Formula; Symmetry; Case; Functional; Remark; Result
4H-SiC; -; N_i–Ti_Si pair, 4H polytype, charge +2, spin 1/2, on the quasi-cubic site of Si, about Cs symmetry, nucleus: C with 4 Si at 1.84 to 1.89 Å, 3.76 Å from the atom with the most spin, mean of 2 alike; r2SCAN on HSE06 geometries; -; net spin within the atom's Voronoi cell 0.021 electrons
HfZrO4; Pc; La on Zr's site next to Si on Hf's site, polar orthorhombic phase, Hf and Zr in alternate (001) planes, charge 0, spin 1/2, about C1 symmetry, nucleus: Hf with 7 O at 1.99 to 2.25 Å, 1.99 Å from the atom with the most spin; HSE06; a lower, rearranged state exists; "net spin within the atom's Voronoi cell -0.016 electrons; local s-channel spin population (PAW-sphere projection) -0.001 electrons; net p-electron spin within the atom's projector augmented-wave sphere -0.001 electrons; d-projected spin magnetization within the atom's PAW sphere -0.015 electrons"
bixbyite Y2O3; -; V_Y–N_O pair, charge 0, spin 1, on the Y site with 6 O at a mean 2.28 Å, about C1 symmetry, nucleus: Y with 5 O at 2.16 to 2.29 Å and 1 N at 2.70 Å, 2.7 Å from the atom with the most spin; r2SCAN on HSE06 geometries; -; net spin within the atom's Voronoi cell 0.020 electrons
monoclinic HfO2; P21/c; Ti on Hf's site next to Zr on Hf's site, charge -1, spin 1/2, about C1 symmetry, nucleus: Zr with 7 O at 2.03 to 2.29 Å, part of the defect, 3.85 Å from the atom with the most spin; PBEsol on HSE06 geometries; -; net spin within the atom's Voronoi cell 0.014 electrons
diamond cubic Si; -; S_Si–As_Si pair, charge 0, spin 1/2, about Cs symmetry, nucleus: Si with 1 S at 2.30 Å and 3 Si at 2.33 to 2.35 Å, with the most spin, mean of 2 alike; DD-PBE0 on HSE06 geometries; the cell is far too small for this state; net spin within the atom's Voronoi cell 0.089 electrons
alpha-Al2O3; -; Rh_Al center, charge +1, spin 1/2, about C1 symmetry, nucleus: Rh with 6 O at 1.94 to 1.98 Å, part of the defect and with the most spin; r2SCAN on HSE06 geometries; -; net spin within the atom's Voronoi cell 0.662 electrons
hafnon (HfSiO4); -; N_O–B_Si pair, charge -1, spin 1/2, about Cs symmetry, nucleus: O with 1 Si at 1.62 Å and 2 Hf at 2.11 to 2.25 Å, 2.86 Å from the atom with the most spin, mean of 2 alike; r2SCAN on HSE06 geometries; -; net spin within the atom's Voronoi cell 0.008 electrons